Calculated properties

zinc beryllium selenide (ZnBe3Se4) (Pmn2_1), (230) slab by r2SCAN+rVV10 -> surface formation energy 0.6 J m⁻²
intermetallic CoCuBe2(221) surface (P4/mmm) by r2SCAN -> surface formation energy 2.5 J m⁻²